a-InGaZnO4, In atom (neighbours O at 2.07, 2.13, 2.14, 2.17 and 2.34 Å; nearest metal Ga at 3.28 Å; 5.01 Å from the defect) at an O vacancy (charge +1; the missing O was bonded to 1 In and 3 Zn; nearest metals Zn at 1.9 Å, Zn at 2.1 Å, In at 2.1 Å, Zn at 2.5 Å and Ga at 3.3 Å)
functional: HSE06 on r2SCAN geometries
remark: not checked against measurements; a learned potential made the glass; it may ionize in a larger cell; this method's Ga and In couplings were 30 to 70% too small in two measured radicals; the isotropic part lacks core polarization; this form is never the stable one in HSE06
isotropic ¹¹⁵In hyperfine coupling: 142 MHz
principal ¹¹⁵In hyperfine value (smallest in size): 139 MHz
principal ¹¹⁵In hyperfine value (middle in size): 140 MHz
principal ¹¹⁵In hyperfine value (largest in size): 146 MHz